First-principles data

Crystal  Symmetry  Method  Average of the 8 shortest interatomic distances from the Sc site [Å]
monoclinic Ta2ScYO8  C2  PBE  2.292
wolframite-type ScTaO4  P2/c  PBE  2.413